Computed values

SrTa₂Si₂C (space group P4/mmm, tetragonal); HSE; calculated band gap 0.0 eV
In₇P₂As₂Sb₃ (space group R3m, rhombohedral), +2.4% strain along the [0001] axis, no transverse cell relaxation; r²SCAN; average nearest-neighbor distance ⟨dNN⟩ 2.684 angstrom; shortest P–neighbor distance in the first coordination shell 2.593 angstrom; longest P bond length in the first coordination shell 2.669 angstrom
Si4Ge3Sn (space group R3m); r²SCAN; minimum optical phonon frequency ω_min at the Γ point (imaginary modes negative) 51.60 cm^-1
MgLu₃N (space group Pm-3m, cubic); GGA-PBEsol; incompressibility 84 GPa
Cu₂ZnSnSe₃Te (space group Cm, monoclinic), (001) biaxial strain, ε = -1.2%; HSE; strain energy Es 1.628 meV atom⁻¹; average in-plane stress (tensile positive) -0.891 GPa
K₂SnZn₂Te₄ (space group C2/m, monoclinic); PET-MAD-S 1.6 (machine-learned potential); ΔHf -0.8 eV per atom
Ti₆SeO₅ (space group P-62m, hexagonal); CHGNet 0.3.0 (machine-learned potential); minimum optical phonon frequency ω_min at the Γ point (imaginary modes negative) -48.98 cm^-1
LaPdZnGe2 (space group I-4m2); GGA-PBEsol; minimum optical phonon frequency ω_min at the Γ point (imaginary modes negative) 39.31 cm^-1; phonon-limited in-plane resistivity ρab at 300 K 22.53 micro-ohm cm; phonon contribution to the c-axis resistivity at 300 K 29.09 micro-ohm cm; EPC constant λ 0.338; electron mean free path (EMFP) at 300 K 9.338 nm
pyrite-type plumbic oxide; GGA-PBEsol; ΔHf -0.9 eV per atom; vs measured: PbO2 (P42/mnm): formation enthalpy = -274 kJ/mol (298 K)
La3Ge (space group Pm-3m); PET-MAD-S 1.6 (machine-learned potential); minimum optical phonon frequency ω_min at the Γ point (imaginary modes negative) -39.95 cm^-1
Sc₂GaAlN₄ (space group P4/mmm, tetragonal), pressurized to 1.5 GPa; HSE12; calculated min. direct gap 2.296 eV
SrCaCl2Br2 (space group P-1); SCAN; calculated min. direct gap 5.670 eV
NbRu₃Si₂ (space group P4/mmm, tetragonal); GGA-PBEsol; DOS within ~0.2 eV of EF 0.535 states/eV per atom; Hill shear modulus 100.5 GPa; Hill Young's modulus EH 268.0 GPa; single-crystal elastic constant C11 460.1 GPa; single-crystal elastic constant C12 148.5 GPa; single-crystal elastic constant C13 202.6 GPa
Co2SbAsSe2 (space group P21); GGA-PBEsol; Hill shear modulus 91.25 GPa; Hill Young's modulus EH 222.7 GPa; Poisson's ratio (Voigt–Reuss–Hill average) 0.221; longitudinal wave velocity of the polycrystalline aggregate 5.640 km/s; polycrystalline shear wave velocity 3.377 km/s
PbSbO₂F (space group P2₁/m, monoclinic); rVV10; volume per atom 18 Å^3/atom
La₂SH₄ (space group R-3m, rhombohedral); GGA-PBEsol (remark: without LO-TO splitting); highest phonon wavenumber at q = 0 (without LO–TO splitting) 1123 cm^-1